Calculations on Y<sub>2</sub>WO<sub>6</sub> (yttrium oxytungstate) (Cm) with DFT (r2SCAN) yield a bulk modulus B<sub>0</sub> of 177 GPa.

Calculations on Ni<sub>3</sub>Be (P4/mmm) (no spin) with DFT (r2SCAN) yield a bulk modulus B<sub>0</sub> of 214 GPa.

With DFT (PBE), we obtain for ReMn<sub>3</sub>H<sub>2</sub> (P-3m1) a bulk modulus B<sub>0</sub> of 275 GPa.

With DFT (r2SCAN), we obtain for YPd3S4 (Pm-3n) a bulk modulus B<sub>0</sub> of 116 GPa.